Calculated properties

When a Pt-on-Ni substitution (site 2 of 5) in CoNi12Rh3 (P4/mmm, no. 123) (4.17% Pt-doped) is calculated with DFT-PBEsol, the mean density of states in a window of roughly ±0.4 eV centred on E_F is 1.558 states/eV per atom, the spin polarization near E_F is -41.33 %, the total spin moment per cell is 22.06 μB and the maximum local spin moment is 1.817 μB.
When the neutral Ni vacancy in Ge2LaNi2Zr (P-3m1, no. 164) (supercell of 24 atoms) is calculated with DFT (r2SCAN), the mean density of states in a window of roughly ±0.4 eV centred on E_F is 0.515 states/eV per atom.
When As3CuNi4Y2 (P-4m2, no. 115) is calculated with hybrid DFT (HSE06), the mean density of states in a window of roughly ±0.4 eV centred on E_F is 0.340 states/eV per atom.
We ran r2SCAN+rVV10 on a Mg-on-Zn substitution in Sc2YZn (P4/mmm, no. 123) (1 of 8 replaced) and found that its mean density of states in a window of roughly ±0.4 eV centred on E_F is 1.170 states/eV per atom.
We ran hybrid DFT (HSE06) on an Ir-on-Co substitution (next to 5 Si and 3 V) in Co2Si3V (R3m, no. 160) (1 of 8 replaced) and found that its mean density of states in a window of roughly ±0.4 eV centred on E_F is 0.346 states/eV per atom.
When a Sc-on-Ti substitution in Al3Ti (C2/m, no. 12) (1 of 9 replaced) is calculated with HISS+SOC, the mean density of states in a window of roughly ±0.4 eV centred on E_F is 0.347 states/eV per atom.
When a Zn-on-Al substitution (next to 8 Al and 3 Mn) in Al8Mn5 (R3m, no. 160) (1 of 16 replaced) is calculated with WC, the mean density of states in a window of roughly ±0.4 eV centred on E_F is 0.662 states/eV per atom, the spin polarization near E_F is -14.80 %, the total spin moment per cell is 3.789 μB and the maximum local spin moment is 1.579 μB.
We ran hybrid DFT (HSE06) on a Ti-on-Ta substitution in Nb3Ru5Ta2 (P2/m, no. 10) (1 of 6 replaced) and found that its mean density of states in a window of roughly ±0.4 eV centred on E_F is 0.432 states/eV per atom.
We ran DFT-PBEsol on an As-on-P substitution in EuLiPSe4 (Ama2, no. 40) (25% As-doped) and found that its mean density of states in a window of roughly ±0.4 eV centred on E_F is 1.309 states/eV per atom, its spin polarization near E_F is 93.88 %, its total spin moment per cell is 27.45 μB and its maximum local spin moment is 6.748 μB.
We ran DFT (r2SCAN) on a neutral N interstitial in HfTa2Nb3N6 (P-6m2) (48-atom cell) and found that its mean density of states in a window of roughly ±0.4 eV centred on E_F is 0.209 states/eV per atom.
We ran hybrid DFT (HSE06) on As substituting for C (4-fold site) in GeSi3C3Sn (Amm2) (1 in 12) and found that its mean density of states in a window of roughly ±0.4 eV centred on E_F is 0.077 states/eV per atom.
We ran hybrid DFT (HSE06) on a neutral Ga antisite on the Sb site (site 2 of 3) in Ga3In3PSb5 (Pmm2, no. 25) (supercell of 24 atoms) and found that its mean density of states in a window of roughly ±0.4 eV centred on E_F is 0.226 states/eV per atom.
When Ga3GeLa3 (Imm2, no. 44) is calculated with hybrid DFT (HSE06), the mean density of states in a window of roughly ±0.4 eV centred on E_F is 0.563 states/eV per atom.
We ran hybrid DFT (HSE06) on a Sn-on-In substitution in Ag7In (Fm-3m, no. 225) (1 of 4 replaced) and found that its mean density of states in a window of roughly ±0.4 eV centred on E_F is 0.201 states/eV per atom.
When neutral interstitial O in Y3Zn (P4/mmm, no. 123) (supercell of 32 atoms) is calculated with DFT-PBEsol, the mean density of states in a window of roughly ±0.4 eV centred on E_F is 1.168 states/eV per atom.
When InLa2Pd3Sn4 (P-4m2, no. 115) is calculated with HISS, the mean density of states in a window of roughly ±0.4 eV centred on E_F is 0.309 states/eV per atom.